| Formula | Space group | Case | Functional | Remark | Result |
|---|---|---|---|---|---|
| H$_{3}$AlS$_{3}$ | P2$_{1}$2$_{1}$2$_{1}$ | - | MACE-MPA-0 (machine-learned potential) | - | volume 14.1 Å³ per atom |
| cubic perovskite strontium titanate | - | - | GGA-PBE | - | energy relative to the Amm2 structure 1.84 meV/atom |
| GaC$_{2}$N | P222$_{1}$ | - | rSCAN | - | calculated smallest direct gap 0.950 eV |
| CaCrZn6Al3 | P63/mmc | - | GGA-PBE | - | volume 17.5 Å³ per atom |
| InGaAlSb3 | Imm2 | +2% biaxial strain in the (100) plane | GGA-PBEsol | - | volume 31.6 Å³ per atom |
| SnS | - | sheet | GGA-PBE | - | calculated band gap 1.50 eV |
| TaSi$_{3}$C$_{2}$Ge$_{2}$ | P3m1 | - | PET-MAD-S 1.6 (machine-learned potential) | - | volume 14.2 Å³ per atom |
| RuCoGeSi | P4mm | in the RuIrGeSi lattice | GGA-PBEsol | - | resistivity times mean free path, ρλ (mean over directions) 16.06 10⁻¹⁶ Ω m²; resistivity times mean free path, ρλ (in the basal plane) 14.08 10⁻¹⁶ Ω m²; resistivity times mean free path, ρλ (along c) 22.33 10⁻¹⁶ Ω m² |
| TiSiO4 | P-421m | - | GGA-PBE | - | hole mass (harmonic mean over directions) 1.936 m_e |
| tetragonal molybdenum dioxide | - | - | GGA-PBE | doubtful | density of states within about 0.2 eV of the Fermi level 0.361 states/eV per atom |
| BiSbSTe$_{2}$ | R3m | - | PET-OMat-S+D3(BJ) (machine-learned potential) | - | bulk modulus 39 GPa |
| IrPt$_{3}$Si$_{4}$ | I4mm | - | MACE-MPA-0 (machine-learned potential) | - | shear modulus (Hill average) 68.33 GPa; Young's modulus (Hill average) 183.6 GPa; elastic constant C11 286.5 GPa; elastic constant C12 131.1 GPa; elastic constant C13 139.7 GPa; elastic constant C33 387.7 GPa |